First-principles data

Crystal  Space group  System  Functional  Remark  Substitution energy [eV]
scheelite-type BaMoO4  I41/a, #88  In_Mo, on 1 of 4 sublattice sites  DFT-HSE06  -  10.22
Hf2ZrTaS8  Cm, #8  As_S (site 6 of 8), on 1 of 16 sublattice sites  optB88-vdW  doubtful: it includes the strain energy of another functional's geometry  2.05
Fr2TlRhF6  Fm-3m  Zn substituting for Tl, 1 in 4  DFT-PBEsol  -  2.11
CdZnTe2  C2, #5  Ag_Cd (site 2 of 3), on 1 of 9 sublattice sites  PET-MAD-S 1.6 (machine-learned potential)  -  1.13
YCuBC  P4/nmm, #129  Mn_Cu, on 1 of 8 sublattice sites  DFT-r2SCAN  -  0.37
Y3Sc3In2N8  Pm, #6  Pb_In (site 1 of 2), on 1 of 4 sublattice sites  DFT-PBEsol  -  2.02
Cu2CoCrO4  C2/m, #12  F_O (next to 3 Co and 1 Cu), on 1 of 16 sublattice sites  DFT-PBEsol  -  0.91
stannite Cu2ZnSiTe4  -  S_Te, on 1 of 16 sublattice sites  DFT-r2SCAN  -  -0.52
SrGeP2O8  C2/m  Ga substituting for Ge, 1 in 4  r²SCAN+rVV10+SOC  doubtful: it includes the strain energy of another functional's geometry  1.33
Ga5AlP6  Pmm2  Si substituting for P (site 1 of 4), 1 in 12  SOGGA11  -  2.06
Ga2S2Te  I41md, #109  Be_Ga, on 1 of 16 sublattice sites  DFT (LDA)  doubtful: it includes the strain energy of another functional's geometry  0.67
BaYB12  Fm-3m, #225  La_Ba, on 1 of 4 sublattice sites  DFT-PBEsol  -  -0.77
V4MnAl  P4/mmm, #123  Nb_V (next to 4 Al, 1 Mn and 9 V), on 1 of 16 sublattice sites  DFT-PBEsol  -  0.33
AuCuIn  I4mm  Ni substituting for Cu, 1 in 9  MACE-MPA-0 (machine-learned potential)  -  0.01
Sc3In7  P-1  Hf substituting for Sc (next to 10 In and 2 Sc), 1 in 9  r²SCAN+SOC  doubtful: it includes the strain energy of another functional's geometry  0.74
BaTiV2O8  P-3m1, #164  S_O (1-fold site), on 1 of 24 sublattice sites  DFT-PBEsol  -  2.17
Cd3HgTe4  I-42m, #121  Sb_Cd (site 2 of 2), on 1 of 15 sublattice sites  DFT-HSE06  doubtful  2.75
LaRh6Ge3As  P-6m2, #187  Pb_Ge, on 1 of 9 sublattice sites  DFT-r2SCAN  -  1.74
rutile VO2  P42/mnm  Br substituting for O, 1 in 16  r²SCAN+rVV10  doubtful: the cells may differ in a second way, such as a distortion that only some of them made, so their differences needn't come from the stated change  3.53
Hf3ZrO  P1  N substituting for O (next to 5 Hf and 1 Zr), 1 in 6  DFT-r2SCAN  -  1.63
shandite-type Ni3In2Se2  -  Pt_Ni, on 1 of 12 sublattice sites  DFT-HSE06  -  -0.31
Ru3Co5Si8  R3, #146  Ga_Co (next to 7 Si), on 1 of 10 sublattice sites  DFT-r2SCAN  doubtful: it includes the strain energy of another functional's geometry  2.35
RbScTe2  R3m  S substituting for Te (site 2 of 2), 1 in 14  DFT-HSE06  doubtful: it includes the strain energy of another functional's geometry  -0.60
GaAl5  P-3m1, #164  Ge_Ga, on 1 of 4 sublattice sites  MACE-MPA-0 (machine-learned potential)  -  0.30